stannite HgCu2GeS4 in I-42m, point defect Pb_Hg, substitution level 1/4 by DFT-r2SCAN -> ΔE_sub 0.00 eV
tetragonal CdSc2Se4 in I41/amd, point defect Mn_Sc, substitution level 1/8 by DFT-HSE06 -> calculated largest energy gap near the Fermi level 0.629 eV, calculated occupied-unoccupied gap 0.131 eV, total spin magnetic moment of the cell 4 μB, largest local spin magnetic moment μ_spin 4.276 μB
monoclinic AgYSr2Se4 in P2/m by DFT-r2SCAN -> formation enthalpy -1.84 eV/atom
triclinic PbSnLi4I8 in P-1 by DFT-r2SCAN -> effective mass of electrons 0.31 m_e
NaCl-type SrS(001) surface, 9.0 Å thick film by DFT (LDA) -> IP 4.75 eV
tetragonal SnCs2Cl2At2(100) surface in I4/mmm, 5.6 Å thick film by DFT-PBEsol -> calculated band gap 2.45 eV
brownmillerite-type Al2Ca2O5, point defect Se_Al (4-fold site), substitution level 1/8 by DD-RSH-CAM -> calculated largest energy gap near the Fermi level 3.873 eV, calculated occupied-unoccupied gap 3.873 eV, total spin magnetic moment of the cell 1 μB, largest local spin magnetic moment μ_spin 0.448 μB
tetragonal Hg2Cd2SeTe3 in P-4m2, point defect Zn_Hg, substitution level 1/8 by PBEsol+D3(BJ) (remark: doubtful: it includes the strain energy of another functional's geometry) -> ΔE_sub -0.19 eV
hexagonal ZnPtHf in P-62m by DFT-r2SCAN -> electronic DOS in a window of about ±0.4 eV centered on the Fermi energy 0.553 states/eV per atom
monoclinic ordered Hf0.6Zr0.4N in Cm, neutral point defect V_Hf (site 2 of 3), 30-atom supercell by optB88-vdW -> electronic DOS in a window of about ±0.4 eV centered on the Fermi energy 0.315 states/eV per atom
tetragonal AlPt2CaSi in P4/nmm by DFT-PBEsol -> electronic DOS in a window of about ±0.4 eV centered on the Fermi energy 0.537 states/eV per atom
monoclinic Ge4Bi3SbS4Te6 in Cm by DFT-HSE06 (remark: doubtful: it includes the strain energy of another functional's geometry) -> E_mix (ref. Ge2Bi2S2Te3 and Ge2Sb2S2Te3, both R3m) -3.119 meV/atom
monoclinic Ga4CaO7 in C2/c, point defect Cu_Ga (site 2 of 2), substitution level 1/8 by AM05+U -> total spin magnetic moment of the cell 2 μB, largest local spin magnetic moment μ_spin 0.897 μB
CuPd2Ca2, (100)-cut slab, film thickness ~7 Å, plane indexed on the ordered lattice, Sr replacing the outermost Ca atoms by DFT-PBEsol -> average nearest-neighbor distance 2.650 Å, z_max − z_min of the atomic positions 6.814 Å, substituent–host nearest-neighbor distance in the film 2.960 Å
orthorhombic In3Rh2Ir in Cmmm by r²SCAN+SOC (remark: doubtful: it includes the strain energy of another functional's geometry) -> formation enthalpy -0.39 eV/atom
orthorhombic Ni3Pt3Ge2Si4 in Pmm2, point defect Ga_Si (site 3 of 4), substitution level 1/16 by PET-OMat-S (machine-learned potential) -> ΔE_sub -0.14 eV